Calculated properties

[r2SCAN+D3(BJ)-ATM] Ag1 Cs2 Cu1 Po2 in P-4m2 (remark: doubtful: the cell and its end members may not have kept one structure): energy of mixing from CsAgPo and CsCuPo in the P4/nmm structure = 21.02 meV/atom
[PBEsol] Ag1 Cs4 Cu3 Po4 in I-42m (remark: doubtful: the cell and its end members may not have kept one structure): energy of mixing from CsAgPo and CsCuPo in the P4/nmm structure = 6.064 meV/atom